First-principles data

According to PBEsol ΔSCF on r2SCAN+rVV10 geometries, a Cl atom (in Cl3H2Hf2O3; bonded to Hf; accepting an H bond from O; one of 3 alike) of the adsorbed product of the step Hf-O-H* + HfCl4 → Hf-O-HfCl3* + HCl (earlier: HfCl4 binds at O-H and loses Cl as HCl, then H2O replaces the grafted group's Cl with OH, releasing HCl (three times)) on silanol-terminated SiO₂ (α-cristobalite, (101) face) with 4.9 single ≡Si–OH sites per nm² (adsorbate coverage of 0.61 per nm²) (remark: its lab check passed, but had no case like this; the product may have lower forms) has a Cl 2p3/2 BE (vs. E_vac of the adsorbate-free surface, one-point calibration to experiment) of 204.71 eV.
At the DD-PBE0 level, substitutional N at the O site in a-InGaZnO with In:Ga:Zn = 3:1:1 (O site, host d(O–In) = 2.10, 2.18, 2.23, 2.40 Å, EF = E_CBM, μ = ½E(N₂) and ½E(O₂)) (remark: a learned potential made the glass; not checked against measurements, and a related check on crystals missed; a single hole may be bound too weakly; one site in one model) shows a defect formation energy, q = 0 of 4.86 eV.
At the r2SCAN+rVV10 level, the reaction P-O + H2O → P-OH + H-O of one molecule with one P-O bond in phosphosilicate glass with one P to eight Si (modelled as Si32P4O74) (at one 1.56 Å bond picked for a low transition state, with the attacked P bonded to 4 O, and the leaving O to 1 P and 1 Si at an angle of 153° to the bond) (remark: this method missed its lab check on reaction energies; the glass is a bond-switching model) shows a Gibbs free energy of reaction at 25 °C with each gas at 1 bar of 0.37 eV, a Gibbs free energy of reaction at 400 °C with each gas at 1 bar of 1.01 eV and a Gibbs free energy of reaction at 900 °C with each gas at 1 bar of 1.83 eV.
At the RPBE//rev-vdW-DF2 level, the reaction CH3CH(CH3)NC* + O* → CH3CH(CH2)NC* + OH* on Ni(111) shows an E_act vs. separately adsorbed reactants of 1.98 eV.
According to HSE06-D3(BJ)//r2SCAN+rVV10 with a ωB97M-V cluster correction, the reaction SiH3CH3(g) → SiH2CH3* + H* (dissociative adsorption) at two bonded surface atoms (bare Si and bare Si) on Si(110) surface with all other surface sites capped by H (slab model with a 1.25 nm² lateral cell) (remark: not checked against measurements) has an adsorption energy before reaction (negative if bound) of -0.55 eV and an energy of reaction, from isolated reactants to product of -2.41 eV.
According to hybrid DFT (HSE06), a V_Ga center in wurtzite GaN (P6₃mc) (charge -2, spin 1/2, about Cs symmetry, nucleus: Ga with 4 N at 1.95 to 1.96 Å, 3.49 Å from the atom with the most spin) (remark: the isotropic part lacks core polarization) has a ⁶⁹Ga A-tensor eigenvalue of least magnitude of -6.42 MHz, a ⁶⁹Ga principal hyperfine coupling constant (second largest in magnitude) of -7.63 MHz and a largest-magnitude principal value of the ⁶⁹Ga hyperfine tensor of -8.00 MHz.
According to ωB97M-V without VV10//ωB97X-D3(BJ), gaseous Hf(NEt2)4 (name: tetrakis(diethylamido)hafnium) (remark: not checked against measurements) has a mean static electronic polarizability ⟨α⟩ of 40.8 Å³.
According to r2SCAN+rVV10//rev-vdW-DF2, B(ads) on Ru(101̄1) (remark: the same calculation in rev-vdW-DF2 missed its lab check) has a formation energy ΔEf with respect to gaseous BH₃ and H₂ of -2.43 eV.
At the r2SCAN on HSE06 geometries level, the (Fᵢ + Hᵢ) complex in monoclinic ZrO₂ (charge -1, spin 1/2, about C1 symmetry, nucleus: Zr with 7 O at 2.08 to 2.27 Å, 3.24 Å from the atom with the most spin) (remark: hardly checked against measurements for such a metal; this charge is never the stable one; the orbital term is left out, and may be large; the isotropic part lacks core polarization; in a test radical the isotropic part was over 25% off the all-electron value) shows a b(⁹¹Zr) (axial hf coupling, A∥ = a + 2b) of -5.04 MHz.
According to RPBE//rev-vdW-DF2, the dissociation step *CH₃CO → *CH₃ + *CO on the (211) facet of Rh has an activation barrier relative to the adsorbed reactant of 0.85 eV.
At the PBE0-D3(BJ)//ωB97X-D3(BJ) level, gaseous RhO (name: rhodium monoxide) (remark: the doublet is spin-contaminated, so the true gap may differ much) shows a ΔEel(quartet → doublet) of 0.30 eV.
According to ωB97M-V//ωB97X-D3(BJ), the reactant complex of the gas-phase ligand exchange AlF3 + Si2H6 → AlHF2 + SiH3SiH2F (singlet) (remark: not checked against measurements) has an enthalpy relative to the separated reactants at 298 K of -39.3 kJ mol⁻¹.
At the scalar-relativistic r2SCAN level, an isolated pair of neutral Mg and S atoms (lowest electronic state found, spin-unrestricted) shows a 2M_S at R = 2 Å of 0.00.
According to DFT (r2SCAN), an O atom (of a hydroxyl; neighbours Ga at 2.07 Å (which has 5 O), Zn at 2.15 Å (4 O), In at 2.46 Å (5 O); H at 0.970 Å; 0.97 Å from the defect) at interstitial H (charge -1; as a hydroxyl; nearest metals Ga at 2.4 Å, Zn at 2.6 Å, In at 2.8 Å, Zn at 3.3 Å and Zn at 3.4 Å) in a-InGaZnO₄ (low density, 4.75 g/cc) (remark: not checked against measurements; a learned potential made the glass; metals trap two of the electrons, and in HSE06 such forms are almost never as stable as charge +1; includes a lasting rearrangement of the glass; without the cell's charged background, about 0.2 eV higher per unit of positive charge; with the core hole its sign may differ) has an initial-state contribution to the O 1s binding energy shift from the average over O atoms in the defect-free film of 0.80 eV and an initial-state O 1s core-level binding energy shift relative to the same atom in the defect-free structure of 1.46 eV.
According to optB86b-vdW, an AbC AcB-stacked antiparallel heterobilayer of PtSe₂ on ZrS₂ (stacking written from the bottom layer up, anion sites capitalized, lattice mismatch fully accommodated by strain) (remark: not checked against measurements) has an energy of the valence band top measured from the vacuum level above of -5.760 eV and an EC − E_vac,top of -5.399 eV.
According to HSE06 on r2SCAN+rVV10 geometries, zinc blende AlN with Mg on 12.5% of the cation sites and Si on 12.5% of the cation sites (stress-free, one quasi-random Al36Mg6Si6N48 cell) (remark: not checked against measurements) has a valence band edge relative to the wurtzite VBM, with levels aligned at the anions of -0.21 eV and a CBO with respect to the wurtzite phase (anion-aligned, positive if higher than in wurtzite) of -0.91 eV.
At the RPBE level, an N dangling bond (backed by two Si) near the interface of Si3N4 on the polar faces of GaN (2.4 Å into the amorphous Si3N4 from interface 2, the N face, (000-1), of GaN against Si3N4, total charge 0, reaction: N-H + H′2 → N-H′ + HH′) (remark: one path at one site in one model; an end point may not be fully relaxed; the path dips below its start; not checked against measurements) shows an E_rel of the initial state (ref. charge-neutral passivated site alone and free H₂) of 0.83 eV.
According to LAK on r2SCAN geometries, an O atom (bonded to 1 Ga and 2 Zn; 3.15 Å from the defect) at interstitial H (charge -1; as a hydroxyl; nearest metals Ga at 2.3 Å, Ga at 2.5 Å, Ga at 2.6 Å, Zn at 3.1 Å and Zn at 3.1 Å) in gallium zinc oxide (amorphous, 1 Ga per 2 Zn) (remark: such values missed their lab check; a learned potential made the glass; metals trap two of the electrons, and in HSE06 such forms are almost never as stable as charge +1) has an electric quadrupole coupling constant C_Q of the O-17 nucleus of 4.31 MHz.
At the ωB97X-D3(BJ) level, gaseous MoMeCl3⁻ (quartet, anion of: trichloro(methyl)molybdenum) shows a Hirshfeld charge q(Mo) of 0.43 e, a Hirshfeld charge of the methyl ligand of -0.26 e, a minimum Hirshfeld charge on a single Cl atom of -0.41 e, a highest q_Hirshfeld among the Cl atoms of -0.35 e, a Hirshfeld spin density on Mo of 2.55 and a net Hirshfeld spin population (α − β) on Me of 0.06.
According to RPBE on rescaled r2SCAN geometries, a free-standing 0.95 nm diameter [100] nanowire of AlRu (Pm3̄m) (Al₈Ru₈ per period, 16 atoms in total) (remark: this method missed its lab check on elements' work functions) has a WF of 4.19 eV.
At the r2SCAN+rVV10 level, the reaction HfCp(NMe2)3 → C11H22HfN3* + H* (by C-H scission; HfCp(NMe2)3 = (cyclopentadienyl)tris(dimethylamido)hafnium) at a full inhibitor layer of ethanol (bound by EtOH → C2H5O* + ½ H2; 4.7 per nm²) on pristine Cu(111) (1.48 nm² of surface per supercell) (remark: not checked against measurements; the inhibitors move aside, over an unknown barrier) shows a ΔETS (vs. separated reactants) of 0.70 eV, an activation energy from the adsorbed state of 1.27 eV and an inhibitor-induced shift in transition-state energy (inhibited minus uninhibited surface, each at its best site) of 1.34 eV.
At the ωB97M-V/SMD//B3LYP-D4 level, the attack of F⁻(aq) that cleaves the Sn–O linkage in Sn(OH)₃–OSi(OH)₃ (a molecular model of tin silicate) (3 additional explicit water molecules, 1 M etchant, pathway in which the metal first binds the incoming group) (remark: this method missed its lab check; includes the metal's uptake of water; the metal may hold too few waters; forms with a further bridge, which can be much lower, were left out) shows an electronic energy ΔE of the product complex referenced to the free reactants of -132.1 kJ mol⁻¹.
At the LAK on r2SCAN geometries level, a Ga atom (with a share of the trapped electrons; neighbours O at 1.85, 1.93 and 1.98 Å; nearest metal Ga at 2.41 Å; 4.66 Å from the defect) at interstitial H (charge -1; as a hydroxyl; nearest metals Ga at 2.4 Å, Zn at 2.5 Å, Zn at 2.5 Å, In at 2.5 Å and Zn at 2.6 Å) in non-crystalline In–Ga–Zn oxide with [In]:[Ga]:[Zn] = 2:1:3 (remark: such values missed their lab check; a learned potential made the glass; it may ionize in a larger cell; metals trap two of the electrons, and in HSE06 such forms are almost never as stable as charge +1; includes a lasting rearrangement of the glass) shows a C_Q (e²qQ/h) of ⁷¹Ga of -34.0 MHz and an EFG tensor asymmetry of 0.33.
At the HSE06-D3(BJ)//r2SCAN+rVV10 level, the reaction N-H* + SiH3(NMe2) → N-SiH3* + HNMe2 (first ligand exchange) on β-Si₃N₄(0001) (NH₂: 6.0/nm², NH: 6.0/nm²) (simulation box cross-sectional area: 1.50 nm2) shows a computed thin-slab Eg including surface states prior to reaction of 4.14 eV, an ε_HOMO of the starting slab relative to the vacuum level of -4.86 eV, a slab LUMO energy relative to vacuum before the reaction step of -0.72 eV, a computed thin-slab band gap with surface states for the activated complex of 4.25 eV, a computed electronic gap of the thin slab model with its surface states following the reaction and release of any volatile product of 4.34 eV and a position of the slab's highest filled level on the vacuum scale following the reaction and release of any volatile product of -5.15 eV.